Ba2IrO4 [I4/mmm], (101) surface, ending in half a plane of O over Ba
functional: DFT-r2SCAN
work function: 2.41 eV

BiNiSe [P213], (100) surface, ending in BiSe over Ni
functional: DFT-r2SCAN
work function: 4.43 eV

In2AuPt(0001) slab [No. 164], outermost layer In, subsurface Pt
functional: DFT-r2SCAN
work function: 3.79 eV

Sr2Au4GaSi3 [P-4m2], (100) surface, ending in SrAu2GaSi over SrAu2Si2
functional: DFT-r2SCAN
work function: 3.92 eV

Ni2Co(011) slab [No. 71], outermost layer a half layer of Co, subsurface Ni
functional: DFT-r2SCAN
work function: 4.50 eV

AuPd2Ca5(001) slab [No. 140], outermost layer Au, subsurface 2 Ca
functional: DFT-r2SCAN
work function: 3.30 eV

Sc9Te2(001) slab [No. 36], outermost layer Sc, subsurface ScTe2, 2 Sc, Sc, Sc, 2 Sc and Sc
functional: DFT-r2SCAN
work function: 3.32 eV

FeGeAsO(001) slab [No. 129], outermost layer Fe2O2, subsurface As
functional: r²SCAN+rVV10
work function: 3.88 eV

rock-salt ScAs [Fm-3m], (110) surface, ending in half a plane of ScAs over ScAs
functional: DFT-r2SCAN
work function: 4.36 eV

SrP7 [P21/c], (001) surface, ending in P over P, P, P, P and P
functional: DFT-r2SCAN
work function: 4.38 eV

Ti8CN4(01-12) slab [No. 166], outermost layer Ti4CN2, subsurface Ti4N2
functional: DFT-r2SCAN
work function: 3.48 eV

ordered Zr1.5Ti0.5Bi(011) slab [No. 71], outermost layer Bi, subsurface Ti
functional: DFT-r2SCAN
work function: 4.17 eV

InBiS2(01-12) slab [No. 166], outermost layer S, subsurface BiIn
functional: r²SCAN+rVV10
work function: 4.61 eV

La6Co13Sn [I4/mcm], (103) surface, ending in Co over Co, Co, Co, Co, La, Co, 2 Co, La, LaCo, Sn, LaCo, La, 2 Co, Co, La, Co, Co, Co, Co, Co, La and Co
functional: DFT-r2SCAN
work function: 3.35 eV

PdBaGe3(100) slab [No. 107], outermost layer PdBaGe3, subsurface PdBaGe3
functional: DFT-r2SCAN
work function: 3.56 eV

γ-Zn8Au5(110) slab [No. 217], outermost layer AuZn, subsurface Au2Zn2
functional: DFT-r2SCAN
work function: 4.63 eV

Sn2Lu(010) slab [No. 63], outermost layer Lu, subsurface Sn
functional: DFT-r2SCAN
work function: 3.10 eV

FeSi-type SnRh(111) slab, outermost layer a half layer of Sn, subsurface Rh
functional: DFT-r2SCAN
work function: 4.44 eV

YNi2Al3 [P6/mmm], (10-10) surface, ending in half a plane of Al over Ni
functional: DFT-r2SCAN
work function: 4.30 eV

Pt4B3(100) slab [No. 15], outermost layer Pt, subsurface B
functional: DFT-r2SCAN
work function: 5.36 eV

Al2Pd2La(100) slab [No. 129], outermost layer Al2Pd2La, subsurface Al2Pd2La
functional: DFT-r2SCAN
work function: 3.88 eV

IrLaSiP(113) slab [No. 129], outermost layer P (out of LaP), subsurface La (out of LaP) and Si
functional: DFT-r2SCAN
work function: 3.94 eV

PtNi2(001) slab [No. 12], outermost layer a half layer of Ni, subsurface Ni and Pt
functional: DFT-r2SCAN
work function: 4.58 eV

Sn2Cd2Sb3As(110) slab [No. 5], outermost layer Sb, subsurface Cd
functional: r²SCAN+rVV10
work function: 4.20 eV